Simulation summary

formula  space group  system  theory  result
ZnCaBaN<sub>2</sub>  Cmcm  -  DFT (LDA)  electron effective mass m* 0.91 m_0
HgTi<sub>2</sub>C<sub>2</sub>  P4mm  neutral antisite carbon on the mercury sublattice, supercell size: 40 atoms  DFT-r2SCAN  density of states N(E) averaged over approximately E<sub>F</sub> ± 0.4 eV 0.325 states/eV per atom